Crystal; Case; Theory; Remark; Stable charge with the Fermi level at the VBM of Si [e]; Stable charge with the Fermi level at the CBM of Si [e]
As on Si's site near the interface of SiO2 on Si(001) (model 3); 1.6 Å into the amorphous SiO2 from interface 2, at a site bonded to 4 O; HISS; "one site in one model; shallow levels aren't counted"; 1; -1
N vacancy complexed with added oxygen near the interface of a Si2N2O film with its Si(001) substrate; 0.2 Å deep in Si, measured from interface 1; r2SCAN; "one site in one model; shallow levels aren't counted"; 1; 0.00
an O vacancy with added H near the interface of HfO2/SiO2 on Si(001) (model 2); 0.0 Å into the Si from interface 1, the upper (001) face of Si against SiO2; TASK; "one site in one model; shallow levels aren't counted"; 1; -1
B_Si–H complex near the Si(001)/HfO2 interface; interface 1 (upper Si(001) against HfO2) + 0.0 Å into a-HfO2; HSE06; "one site in one model; shallow levels aren't counted; the passivant doesn't stay bonded at the defect; includes a wider rearrangement of the stack"; 2; 0.00
a Si vacancy near the interface of Si3N4 on Si(111); 0.7 Å into the Si from interface 1, at a site bonded to 1 N + 3 Si; TASK; "one site in one model; shallow levels aren't counted; a nearby site is lower; a lower state of another sort isn't counted; the defect moves or rebonds away from this site; includes a wider rearrangement of the stack"; 2; -1